Calculated properties

* ordered Hf0.5Zr0.5N [C2/m], -1.2% uniaxial strain along [010]: DFT-PBE lattice parameter a 10.57 Å, b 3.246 Å, length of lattice vector c 5.623 Å, theoretical density 10.40 g cm⁻³, average nearest-neighbour interatomic distance 2.261 Å, shortest Zr–neighbor distance in the first coordination shell 2.281 Å
* SnSi2Ge3 [I-4m2]: SevenNet-l3i5 (machine-learned potential) lowest ω_opt(Γ) (< 0 if imaginary) 67.62 1/cm
* K2PdO2 [Immm]: HSE06@PBE computed energy gap 3.2 eV
* BAlPSb [P3m1]: MACE-MPA-0 (machine-learned potential) bulk modulus 86 GPa
* TaNbO5 [Pm], +1% uniaxial strain along [001]: DFT-PBEsol (remark: doubtful) directionally averaged hole effective mass (harmonic mean) 2.064 m_0
* strontium titanium oxide [R3m]: HSEsol computed energy gap 3.4 eV; vs measured: SrTiO3 (cubic perovskite, Pm-3m): band gap = 3.2 eV
* ordered Cd0.5Zn0.5S [P3m1]: PBE+D3(BJ) average volume per atom 22 Å^3/atom
* cubic SrSnO3 [Pm-3m], +1% uniaxial strain along [111]: GW (G₀W₀@PBE) computed energy gap 2.3 eV; vs measured: unstrained SrSnO3 (orthorhombic perovskite, Pnma): band gap = 4.27 eV (indirect)
* PbSn3O4 [Cm], at 2 GPa: r2SCAN+rVV10 average volume per atom 17 Å^3/atom
* NbSSe, freestanding sheet, +1.5% biaxial strain in its plane: WC+SOC computed energy gap 0.0 eV
* Be3HgS2Te2 [R3m]: B3LYP computed energy gap 2.0 eV
* Al7GaN4P4 [Pm]: DFT-PBEsol shortest P–neighbor distance in the first coordination shell 2.229 Å, longest P–neighbour distance in the first coordination sphere 2.452 Å
* CdHgZnSe3 [P3m1]: DFT-HSE06 computed energy gap 0.5 eV
* BaSrHf2O6 [Imm2]: DFT-PBEsol lowest ω_opt(Γ) (< 0 if imaginary) 11.55 1/cm, mean electronic dielectric constant ε∞ 4.625, n∞ (orientational average) 2.151
* Ga2ScAlO6 [P1], +0.5% biaxial strain in the (100) plane: DFT-PBEsol average volume per atom 11 Å^3/atom
* CSi5 [P-6m2], -0.5% biaxial strain in the (0001) plane: SevenNet-0 (machine-learned potential) strain-induced change in total energy 0.357 meV atom⁻¹, mean in-plane stress σ∥ (positive = tensile) -0.702 GPa
* ordered Sb2Se0.5Te2.5 [C2/m], -1% uniaxial strain along [100]: PET-OMAD-S (machine-learned potential) strain-induced change in total energy 0.253 meV atom⁻¹, uniaxial stress (tension positive) -0.265 GPa
* PbSi6C4Ge3 [R3m]: LAK (remark: doubtful: it includes the strain energy of another functional's geometry) formation energy per atom 0.3 eV/atom
* silicon(IV) oxide [I4/mmm]: GLLB-SC (remark: doubtful) directionally averaged hole effective mass (harmonic mean) 1.899 m_0
* δ-WN [P-6m2], +0.5% uniaxial strain along [1-100]: PET-OMat-S (machine-learned potential) (remark: without LO-TO splitting) highest phonon wavenumber at q = 0 (without LO–TO splitting) 389 1/cm
* Sc2SeTe2, sheet: DFT-PBE formation energy per atom -1.3 eV/atom
* cubic Ag2O [Pn-3m], -0.8% biaxial strain in the (001) plane: MACE-MPA-0+D3(BJ) (machine-learned potential) strain-induced change in total energy 0.042 meV atom⁻¹, mean in-plane stress σ∥ (positive = tensile) -0.050 GPa
* discandium trisulfide [C2/m], -1% uniaxial strain along [010]: SevenNet-0+D3(BJ) (machine-learned potential) strain-induced change in total energy 0.623 meV atom⁻¹, uniaxial stress (tension positive) -0.985 GPa
* AgPdGa6 [P4/mmm]: DFT-PBE formation energy per atom -0.1 eV/atom
* TiWC [P3m1], at 10 GPa: DFT-PBEsol lowest ω_opt(Γ) (< 0 if imaginary) 195.2 1/cm
* TiNbCo4 [F-43m]: DFT-PBEsol theoretical density 8.740 g cm⁻³, average nearest-neighbour interatomic distance 2.455 Å, lattice parameter a 6.590 Å, mean distance d_avg of the 16 nearest atoms from the Ti site 2.761 Å
* RbMg4LaAs4 [P2/m]: MACE-MPA-0 (machine-learned potential) average volume per atom 26 Å^3/atom
* cadmium dichloride, freestanding sheet: PET-MAD-S 1.6 (machine-learned potential) (remark: without LO-TO splitting) highest phonon wavenumber at q = 0 (without LO–TO splitting) 228 1/cm
* SnTi2SiO8 [Cmm2]: DFT-PBEsol directionally averaged hole effective mass (harmonic mean) 1.723 m_0
* ZrNbN2 [P-6m2]: DFT-PBEsol average volume per atom 11 Å^3/atom
* PtAgNiAl [Pmmm]: AM05 computed energy gap 0.0 eV
* YMn2Ge2C [P4/mmm], spins alternating (110) planes: RPBE net spin moment 0.0 μ_B/atom